Task: estimate the r2SCAN result for monoclinic O4 Sc1 Y1 [Cm, no. 8].
Answer: calculated band gap 4.10 eV

Task: estimate the r2SCAN+rVV10 result for MgCd4Te5 [R3m] (+2.25% uniaxial strain along [1-100], other dimensions held).
Answer: energy relative to the unstrained cell 3.414 meV/atom and uniaxial stress, positive in tension 1.398 GPa

Q: What does HSE12s give for rhombohedral Ag1 Cl5 Li4 [R3m, no. 160] (+2% [1$\bar{1}$00] uniaxial strain)?
A: The calculated band gap is 4.40 eV.

Q: What does PET-OMat-S (machine-learned potential) give for orthorhombic Ag1 Cs4 Cu3 [Pmm2, no. 25] (+2% isotropic strain within the (001) plane)?
A: The volume is 41.5 Å³ per atom.

Q: What does HSE06 give for monoclinic Ag1 Co1 Te4 [P2/m, no. 10]?
A: The lowest optical phonon at the zone centre (negative if imaginary) is 60.09 cm⁻¹.

Q: What does HSE06 give for hexagonal Ca1 Lu1 S2 [P6$_{3}$/mmc, no. 194]?
A: The calculated band gap is 0.00 eV.

Task: estimate the PBEsol result for hexagonal K1 Li1 Te1 [P$\bar{6}$m2, no. 187].
Answer: calculated band gap 2.06 eV

Task: estimate the PBEsol result for tetragonal As1 Ca1 P1 Pd2 [I4mm, no. 107].
Answer: density of states within about 0.2 eV of the Fermi level 0.367 states/eV per atom, shear modulus (Hill average) 40.09 GPa, Young's modulus (Hill average) 107.5 GPa, elastic constant C11 173.0 GPa, elastic constant C12 57.63 GPa and elastic constant C13 94.80 GPa

Task: estimate the r2SCAN+D4 result for monoclinic Al2 As3 Na6 P1 [Cm, no. 8].
Answer: volume 23.3 Å³ per atom

Q: What does PBEsol give for monoclinic Mn1 Ni10 Pd1 [C2/m, no. 12]?
A: The longitudinal speed of sound in a polycrystal is 6.105 km/s, the transverse speed of sound in a polycrystal is 3.273 km/s and the elastic Debye temperature is 490.4 K.

Q: What does PBEsol give for triclinic B2 Ba2 Ca1 Se4 Te2 [P$\bar{1}$, no. 2]?
A: The mean electronic relative permittivity is 6.511 and the long-wavelength refractive index (mean over directions) is 2.552.

Q: What does r2SCAN give for tetragonal Ge2 La1 Pd1 Si1 [I4mm, no. 107] (remark: without LO-TO splitting)?
A: The highest zone-center phonon is 332 cm⁻¹.

Task: estimate the PBEsol+D3 result for orthorhombic Ag2 Cd1 S4 Si1 [Pmn2$_{1}$, no. 31] (+0.8% isotropic strain within the (010) plane).
Answer: volume 21.1 Å³ per atom

Q: What does optB88-vdW give for rhombohedral Al2 Ga1 Lu2 N5 [R$\bar{3}$m, no. 166]?
A: The calculated smallest direct gap is 2.103 eV.

Q: What does PBEsol give for monoclinic Ba1 Ca1 Pd1 [P2$_{1}$/m, no. 11] (at the lattice parameters of BaCaNi)?
A: The lowest optical phonon at the zone centre (negative if imaginary) is 61.89 cm⁻¹.

Q: What does rVV10 give for orthorhombic Cl1 Cu1 S2 [C222$_{1}$, no. 20]?
A: The electron effective mass is 0.37 electron masses.